YMn₂Al₉ (space group P6/mmm) / r²SCAN + SOC / orbital moments (spins along c, Mn): 0.015 μB / orbital moments (spins along b, Mn): 0.021 μB
YCo₄P₂ (space group P4₂/mnm) / r²SCAN + SOC / orbital moments (spins along c, Y): -0.013 μB / orbital moments (spins along a, Y): -0.009 μB
KCuVCl₅ (space group C2/c) / r²SCAN + SOC / orbital moments (spins along [1 0 0.61], Cu): 0.024 μB / orbital moments (spins along [1 0 0.61], V): -0.035 μB
Co₂Ni₃Ir (space group Cmmm) / r²SCAN + SOC / orbital moments (spins along b, Ir): 0.140 μB / orbital moments (spins along c, Ir): 0.151 μB
CsTlMnCl4 (space group P21/m) / r²SCAN + SOC / orbital moments (spins along [1 0 0.18], Mn): 0.005 μB / orbital moments (spins along b, Mn): 0.005 μB
NaBa₃RuIrO₉ (space group P6₃mc) / r²SCAN + SOC / orbital moments (spins along c, Ru): -0.007 μB / orbital moments (spins along c, Ir): -0.010 μB / orbital moments (spins along a, Ru): -0.010 μB / orbital moments (spins along a, Ir): -0.007 μB
TaFeRuPt (space group Pmmm) / r²SCAN + SOC / orbital moments (spins along a, Ru): 0.016 μB / orbital moments (spins along a, Pt): 0.006 μB
Cr₄SbSe₈ (space group R3̄m) / r²SCAN + SOC / orbital moments (spins along c, Sb): -0.007 μB / orbital moments (spins along a, Sb): -0.015 μB